First-principles data

surface reaction NH$_{3}$_ads → NH$_{2}$_ads + H_ads on RuAl(110), Al/Ru termination by harmonic transition-state theory on r2SCAN+rVV10//rev-vdW-DF2 (remark: the same calculation in rev-vdW-DF2 missed its lab check on barriers; the slab's lower magnetic state isn't used) -> log10 of the forward rate constant in s⁻¹ (200 °C) 1.1, log10 of the forward rate constant in s⁻¹ (300 °C) 3.0, log10 of the forward rate constant in s⁻¹ (400 °C) 4.3, log10 of the backward rate constant in s⁻¹ (300 °C, per site at unit coverages) -0.1, log10 of the reaction probability per collision from the gas (300 °C) -2.7
Ir(CH$_{2}$CHCH$_{2}$)$_{3}$* + O* → Ir(CH$_{2}$CHCH$_{2}$)$_{2}$(CH$_{2}$CCH$_{2}$)* + OH* on Ir(211) (7.7 O/nm² precoverage), supercell area of 1.82 nm² by harmonic transition-state theory on RPBE//rev-vdW-DF2 (remark: the surface itself rearranges; the layer rearranges into a higher form than its reference, and a lower one may exist; may be too fast, as any rise to the separated fragments isn't counted) -> log10 of the forward rate constant in s⁻¹ (200 °C, per site at unit coverages) -18.1, log10 of the forward rate constant in s⁻¹ (300 °C, per site at unit coverages) -13.1, log10 of the forward rate constant in s⁻¹ (400 °C, per site at unit coverages) -9.5
reaction Ni(CO)4* → Ni(CO)3* + CO* on Ni-terminated δ-Ni2Si(100) (axes b < a < c) precovered with 5.7 CH3 per nm², supercell area of 1.05 nm² by harmonic transition-state theory on optB88-vdW//rev-vdW-DF2 (remark: the same calculation in rev-vdW-DF2 missed its lab check on clean surfaces' barriers; the layer rearranges into a higher form than its reference, and a lower one may exist; it may split as it lands; the saddle is mainly another motion than the bond's breaking; may be too fast, as any rise to the separated fragments isn't counted) -> log10 of the forward rate constant in s⁻¹ (200 °C) 8.6, log10 of the forward rate constant in s⁻¹ (300 °C) 9.2, log10 of the forward rate constant in s⁻¹ (400 °C) 9.6
RuCl2(CO)3* + Al* → RuCl(CO)3* + AlCl* on Ru(0001) predosed to 13.2 Al per nm², 1.59 nm² cell by harmonic transition-state theory on RPBE//rev-vdW-DF2 (remark: an adsorbed state may be short-lived; it may split as it lands; the surface itself rearranges; the search may have missed a lower arrangement of the layer; only an estimate, as no saddle converged; may be too fast, as any rise to the separated fragments isn't counted) -> log10 of the forward rate constant in s⁻¹ (200 °C, per site at unit coverages) 13.0, log10 of the forward rate constant in s⁻¹ (300 °C, per site at unit coverages) 13.1, log10 of the forward rate constant in s⁻¹ (400 °C, per site at unit coverages) 13.1
the reaction chd* → cyclo[CH2CHCHCHCHCH]* + H* on Rh(111) precovered with 9.9 F per nm², 1.01 nm² cell, chd: 1,3-cyclohexadiene by harmonic transition-state theory on RPBE//rev-vdW-DF2 (remark: may be too fast, as any rise to the separated fragments isn't counted) -> log10 of the forward rate constant in s⁻¹ (200 °C) 12.3, log10 of the forward rate constant in s⁻¹ (300 °C) 12.5, log10 of the forward rate constant in s⁻¹ (400 °C) 12.6
reaction MoCp(CO)2(NO)* + O* → Mo(CO)2(NO)* + cyclo[CH(O)CHCHCHCH]* on Mo(111) by harmonic transition-state theory on optB88-vdW//rev-vdW-DF2 (remark: the same calculation in rev-vdW-DF2 missed its lab check on barriers; an adsorbate's ring lies on the surface, and has nearly left its metal; the path's real top is probably higher; only an estimate, as no saddle converged) -> log10 of the forward rate constant in s⁻¹ (200 °C, per site at unit coverages) -12.1, log10 of the forward rate constant in s⁻¹ (300 °C, per site at unit coverages) -7.9, log10 of the forward rate constant in s⁻¹ (400 °C, per site at unit coverages) -5.0
the reaction Al(acac)Cl2* → AlCl2* + acac* on Al-terminated NiAl(100), acac: acetylacetonate by harmonic transition-state theory on RPBE//rev-vdW-DF2 (remark: an adsorbate has partly split; DFT didn't follow the whole path) -> log10 of the forward rate constant in s⁻¹ (200 °C) 7.6, log10 of the forward rate constant in s⁻¹ (300 °C) 8.6, log10 of the forward rate constant in s⁻¹ (400 °C) 9.4
reaction Pt(CH3)3(Cp)* → Pt(CH3)2(Cp)* + CH3* on Si-terminated PtSi(011) (axes b < a < c) precovered with 3.8 CH3 per nm², supercell area of 1.58 nm² by harmonic transition-state theory on rev-vdW-DF2 (remark: this method missed its lab check on clean surfaces' barriers; the saddle is mainly another motion than the bond's breaking; may be too fast, as any rise to the separated fragments isn't counted) -> log10 of the forward rate constant in s⁻¹ (200 °C) 4.7, log10 of the forward rate constant in s⁻¹ (300 °C) 6.2, log10 of the forward rate constant in s⁻¹ (400 °C) 7.2, log10 of the reaction probability per collision from the gas (300 °C, if the layer doesn't block it) -0.5
the reaction Hf(CH3NCH2)(N(CH3)2)2(Cp)* → Hf(N(CH3)2)2(Cp)* + CH3NCH2* on Hf/N-terminated HfN(100) by harmonic transition-state theory on rev-vdW-DF2 (remark: this method missed its lab check on barriers; only an estimate, as no saddle converged) -> log10 of the forward rate constant in s⁻¹ (200 °C) 1.0, log10 of the forward rate constant in s⁻¹ (300 °C) 2.9, log10 of the forward rate constant in s⁻¹ (400 °C) 4.2, log10 of the backward rate constant in s⁻¹ (300 °C, per site at unit coverages) 2.8
the reaction COH* → OH* + C* on Si-terminated ZrSi2(021) (axes c < a < b) by harmonic transition-state theory on optB88-vdW//rev-vdW-DF2 (remark: the same calculation in rev-vdW-DF2 missed its lab check on barriers) -> log10 of the forward rate constant in s⁻¹ (200 °C) 9.3, log10 of the forward rate constant in s⁻¹ (300 °C) 9.9, log10 of the forward rate constant in s⁻¹ (400 °C) 10.2, log10 of the backward rate constant in s⁻¹ (300 °C, per site at unit coverages) -8.1
the reaction CC(O)CHC(CF2)O* → CCCHC(CF2)O* + O* on Al/Cu-terminated θ-CuAl2(101) by harmonic transition-state theory on rev-vdW-DF2 (remark: this method missed its lab check on barriers) -> log10 of the forward rate constant in s⁻¹ (200 °C) 5.4, log10 of the forward rate constant in s⁻¹ (300 °C) 6.9, log10 of the forward rate constant in s⁻¹ (400 °C) 7.9, log10 of the backward rate constant in s⁻¹ (300 °C, per site at unit coverages) -3.2
splitting of surface-bound IrF$_{6}$ into surface-bound IrF$_{5}$ and F on the Al/Ir-terminated (110) face of IrAl already carrying 7.8 adsorbed hydrogen atoms per square nanometer, supercell area of 1.02 nm² by harmonic transition-state theory on optB88-vdW//rev-vdW-DF2 (remark: the same calculation in rev-vdW-DF2 missed its lab check on clean surfaces' barriers; the layer rearranges into a higher form than its reference, and a lower one may exist; an adsorbed state may be short-lived; may be too fast, as any rise to the separated fragments isn't counted) -> log10 of the forward rate constant in s⁻¹ (200 °C) 12.4, log10 of the forward rate constant in s⁻¹ (300 °C) 12.4, log10 of the forward rate constant in s⁻¹ (400 °C) 12.4
the reaction AlH(N(CH3)3)* → AlH* + N(CH3)3* on Al-terminated Ni2Al3(10-11) by harmonic transition-state theory on optB88-vdW//rev-vdW-DF2 (remark: the same calculation in rev-vdW-DF2 missed its lab check on barriers) -> log10 of the forward rate constant in s⁻¹ (200 °C) 7.3, log10 of the forward rate constant in s⁻¹ (300 °C) 8.4, log10 of the forward rate constant in s⁻¹ (400 °C) 9.2, log10 of the backward rate constant in s⁻¹ (300 °C, per site at unit coverages) 6.9
the reaction HfCp2Cl2* → HfCp2Cl* + Cl* on Si-terminated HfSi(210) (axes b < c < a) by harmonic transition-state theory on RPBE//rev-vdW-DF2 -> log10 of the forward rate constant in s⁻¹ (200 °C) 10.0, log10 of the forward rate constant in s⁻¹ (300 °C) 10.7, log10 of the forward rate constant in s⁻¹ (400 °C) 11.1, log10 of the backward rate constant in s⁻¹ (300 °C, per site at unit coverages) 13.1, log10 of the reaction probability per collision from the gas (300 °C) -6.1
the reaction HCO* → CH* + O* on Al/Cu-terminated η2-CuAl(001) (axes b < c < a) by harmonic transition-state theory on RPBE//rev-vdW-DF2 -> log10 of the forward rate constant in s⁻¹ (200 °C) 4.8, log10 of the forward rate constant in s⁻¹ (300 °C) 6.2, log10 of the forward rate constant in s⁻¹ (400 °C) 7.2, log10 of the backward rate constant in s⁻¹ (300 °C, per site at unit coverages) -1.2
elementary step *CH$_{3}$CH$_{2}$CH$_{2}$C → *CH$_{3}$CH$_{2}$CHC + *H on the Ni/Si-terminated (010) facet of NiSi in the cell setting with b < a < c by harmonic transition-state theory on optB88-vdW//rev-vdW-DF2 (remark: the same calculation in rev-vdW-DF2 missed its lab check on barriers) -> log10 of the forward rate constant in s⁻¹ (200 °C) 7.1, log10 of the forward rate constant in s⁻¹ (300 °C) 8.1, log10 of the forward rate constant in s⁻¹ (400 °C) 8.8, log10 of the backward rate constant in s⁻¹ (300 °C, per site at unit coverages) 5.8
surface reaction Ir(PF$_{3}$)* ⟶ Ir* + PF$_{3}$* over Si-terminated IrSi (011) (b < a < c) bearing 16.5 Si per nm² of precoverage, supercell area of 1.57 nm² by harmonic transition-state theory on r2SCAN+rVV10//rev-vdW-DF2 (remark: the same calculation in rev-vdW-DF2 missed its lab check on clean surfaces' barriers; the surface itself rearranges; the layer rearranges into a higher form than its reference, and a lower one may exist; only an estimate, as no saddle converged) -> log10 of the forward rate constant in s⁻¹ (200 °C) -1.2, log10 of the forward rate constant in s⁻¹ (300 °C) 1.5, log10 of the forward rate constant in s⁻¹ (400 °C) 3.3
WCl* dissociation to W* + Cl* on Si-terminated tetragonal WSi$_{2}$(112) at a preadsorbed Si density of 12.1 nm⁻², supercell area of 1.24 nm² by harmonic transition-state theory on rev-vdW-DF2 (remark: this method missed its lab check on clean surfaces' barriers; the surface itself rearranges) -> log10 of the forward rate constant in s⁻¹ (200 °C) 7.2, log10 of the forward rate constant in s⁻¹ (300 °C) 8.2, log10 of the forward rate constant in s⁻¹ (400 °C) 8.8
SiH$_{2}$OCH(CH$_{3}$)$_{2}$* dissociation to SiHOCH(CH$_{3}$)$_{2}$* and H* on C54-phase TiSi$_{2}$(131) with mixed Si/Ti termination (indexed with a < b < c) by harmonic transition-state theory on r2SCAN+rVV10//rev-vdW-DF2 (remark: the same calculation in rev-vdW-DF2 missed its lab check on barriers) -> log10 of the forward rate constant in s⁻¹ (200 °C) 5.8, log10 of the forward rate constant in s⁻¹ (300 °C) 7.2, log10 of the forward rate constant in s⁻¹ (400 °C) 8.2, log10 of the backward rate constant in s⁻¹ (300 °C, per site at unit coverages) 7.6